Computed values

| Compound | Symmetry | Functional | Remark | Net moment [μB/atom] |
|---|---|---|---|---|
| Cr$_{3}$B$_{2}$ | Cmmm | r2SCAN meta-GGA | - | 0.09 |
| Y7Cr8O24 | Pm | r2SCAN meta-GGA | the magnetic order is undecided | 0.00 |
| Al$_{2}$Mg$_{2}$NaSbTe$_{4}$ | Cm | r2SCAN+rVV10 | - | 0.00 |
| Zr$_{3}$ScC$_{3}$Br$_{2}$ | P2/m | r2SCAN meta-GGA | - | 0.00 |
| AgCuMgSiTe4 | Pc | r2SCAN+rVV10 | - | 0.00 |
| Ca2Ta2O7 | Fd-3m | HSEsol | - | 0.00 |
| Sc$_{2}$BiSbO$_{6}$ | R3 | r2SCAN meta-GGA | - | 0.00 |
| GaZn$_{2}$HgAsSe$_{3}$ | Pmm2 | r2SCAN+rVV10 | - | 0.00 |
| LiSmSi | P-62m | vdW-DF-cx | 4f moments left out | 0.00 |
| CaLaBiO2F4 | I4mm | PBE0 | - | 0.00 |
| PaBiK$_{2}$O$_{6}$ | Pm-3m | r2SCAN meta-GGA | - | 0.00 |
| Zn5Ga10Ge5As6P14 | P1 | r2SCAN meta-GGA | - | 0.00 |